(110)-oriented rutile TiO2 with a bare surface, ligand transfer O* + COCl2 → O-COCl* + Cl*, which hands Cl to a top Ti atom (originally bonded to 5 O), 1.15 nm² cell / r2SCAN+rVV10 (remark: sensitive to the slab's thickness) / length of the new Cl-Ti bond in the product 2.22 Å / length of the new C-O bond in the product 1.28 Å